[r2SCAN and HSE06] Sm3MnGaS7 in P63 (remark: signs depend on the cell's orientation): piezoelectric strain coefficient (d14) = -0.5 pC/N, piezoelectric strain coefficient (d15) = 1.7 pC/N, piezoelectric strain coefficient (d31) = 9.0 pC/N, piezoelectric strain coefficient (d33) = -26.8 pC/N
[DFT-HSE06] half-Heusler BiGdNi: electronic permittivity = 17.9, refractive index = 4.24, birefringence = 0.000, reflectance below the gap = 0.382, electronic polarisability = 13.9 Å³ per formula unit